First-principles data

compound  space group  system  functional  remark  result
tistarite (Ti2O3)  -  -  PBEsol+DMFT  -  largest lasting moment of a d shell in the paramagnet 0.165 μB; largest instantaneous moment of a d shell 1.330 μB; mass enhancement of the quasiparticles 1.363
Hf6Bi2As  P-62m  -  r²SCAN  -  formation energy -0.4 eV/atom
rhombohedral Al4C3  R-3m  +2.4% shear strain between [1-100] and [11-20]  GGA-PBEsol  doubtful  electron effective mass 0.35 m_e
HgMg2SeTe2  C222  -  r²SCAN  -  formation energy -0.8 eV/atom
VNiCl4I2  C2/m  -  HSE  -  largest spin moment on one atom 1.780 μB
Y3O2 (yttrium oxide)  R-3m  -  GGA-PBEsol  doubtful: the average over energy may be far from the value at the Fermi level itself, and can even change the other way  density of states within about 0.2 eV of the Fermi level 0.855 states/eV per atom
cotunnite-type CdF2  -  +1% biaxial strain parallel to (010)  BEEF-vdW  doubtful  hole mass (harmonic mean over directions) 5.872 m_e
Nb-W-Mo-Rh compound NbWMo2Rh2  Imm2  -  GGA-PBEsol  -  density of states within about 0.2 eV of the Fermi level 0.881 states/eV per atom
Mo-Ir compound MoIr  Pmma  -  DFT-LDA  doubtful: it includes the strain energy of another functional's geometry  formation energy -0.3 eV/atom
Ag-Cu-Bi compound AgCu2Bi4  R-3m  -  HISS  -  density of states within about 0.2 eV of the Fermi level 0.382 states/eV per atom
Sc-Sn compound Sc3Sn  Pm-3m  -  r²SCAN  -  density of states within about 0.2 eV of the Fermi level 2.011 states/eV per atom; mean Fermi velocity 2.051 10⁵ m/s; shear modulus (Hill average) 29.59 GPa; Young's modulus (Hill average) 77.38 GPa; elastic constant C11 91.19 GPa; elastic constant C12 55.02 GPa
NbPtSSe3  P3m1  -  r²SCAN  -  density of states within about 0.2 eV of the Fermi level 0.420 states/eV per atom